DFT results

## a single In adatom on Mo(110)
r2SCAN+rVV10 results
minimum adatom–Mo distance in the ground-state adsorption geometry: 2.78 Å
vertical adatom height in the most favourable adsorption site, referenced to the clean surface's outermost atom: 2.23 Å
Bader partial charge at the energetically preferred site: 0.03 e
abs(ms) of the adatom from Hirshfeld partitioning, lowest-energy adsorption site: 0.00 Bohr magnetons